Computed values

LaBiAl2O6 (I-42m) by r2SCAN (remark: doubtful) -> direction-averaged hole mass m_h (harmonic mean) 1.254 m_0
tetragonal ZrGeO4 (zirconium germanate) (P4/nbm, #125) by PBEsol (remark: doubtful) -> direction-averaged hole mass m_h (harmonic mean) 2.543 m_0
Rb2SnBrClI4 (I4mm) by PBEsol (remark: doubtful: the gap is so narrow that the bands may be inverted) -> direction-averaged hole mass m_h (harmonic mean) 0.731 m_0
orthorhombic ordered Ba0.5Ca0.5ZrO3 (Pmm2, #25) by PBE (remark: doubtful) -> direction-averaged hole mass m_h (harmonic mean) 1.882 m_0
monoclinic HfSnO4 (P2_1/m, #11), under biaxial strain of +1% in the (010) plane, other dimensions fixed by PBEsol -> direction-averaged hole mass m_h (harmonic mean) 1.694 m_0, energy difference ΔE with respect to the unstrained lattice 2.138 meV per atom, average in-plane stress (tensile positive) 3.338 GPa
theta-aluminium oxide, ε_biax = +1.6% in the (001) plane by SCAN -> direction-averaged hole mass m_h (harmonic mean) 3.889 m_0
rhombohedral Ti5SiN8 (R-3m, #166) by PBE -> direction-averaged hole mass m_h (harmonic mean) 0.529 m_0
GeSb2SeTe3, sheet, +2% uniaxial strain along a shortest lattice vector, other dimensions held by PBE (remark: doubtful) -> direction-averaged hole mass m_h (harmonic mean) 0.607 m_0
orthorhombic ordered W0.75Mo0.25S2 (Pmm2, #25), ε_biax = -0.8% in the (010) plane by GFN1-xTB (tight binding) -> direction-averaged hole mass m_h (harmonic mean) 0.776 m_0, energy difference ΔE with respect to the unstrained lattice 1.559 meV per atom, average in-plane stress (tensile positive) -1.853 GPa
monoclinic ordered ZnS0.5Se0.5 (Cm, #8), ε_biax = +0.5% in the (100) plane by PBEsol -> direction-averaged hole mass m_h (harmonic mean) 0.287 m_0, energy difference ΔE with respect to the unstrained lattice 0.460 meV per atom, average in-plane stress (tensile positive) 0.712 GPa
rhombohedral ScCu3Se3 (R-3, #148), ε_biax = +3% in the (0001) plane by vdW-DF-cx -> direction-averaged hole mass m_h (harmonic mean) 0.323 m_0, energy difference ΔE with respect to the unstrained lattice 11.76 meV per atom, average in-plane stress (tensile positive) 3.204 GPa
tetragonal ordered Sn0.2Si0.3Ge0.5 (I-4m2, #119) by MS2 -> direction-averaged hole mass m_h (harmonic mean) 0.119 m_0
trigonal ordered Hf0.5Zr0.5SSe (P3m1, #156), ε_biax = +2.4% in the (0001) plane by PBE+D3(BJ) -> direction-averaged hole mass m_h (harmonic mean) 0.559 m_0, energy difference ΔE with respect to the unstrained lattice 11.17 meV per atom, average in-plane stress (tensile positive) 3.258 GPa
orthorhombic HfSnSi2O8 (Immm, #71) by PBE -> direction-averaged hole mass m_h (harmonic mean) 1.699 m_0, isotropic shear modulus μ (Hill approximation) 123.4 GPa, Young's modulus (Voigt–Reuss–Hill average) 312.8 GPa, ν (Hill average) 0.267, longitudinal sound speed in the polycrystalline material 7.745 km s⁻¹
monoclinic ordered ScGa0.5Al0.5O3 (Cm, #8), at 7.5 GPa by PBE (remark: doubtful) -> direction-averaged hole mass m_h (harmonic mean) 5.296 m_0
rhombohedral ordered Mg0.5Cd0.5Te (R3m, #160), under biaxial strain of -3% in the (0001) plane, other dimensions fixed by GLLB-SC -> direction-averaged hole mass m_h (harmonic mean) 0.316 m_0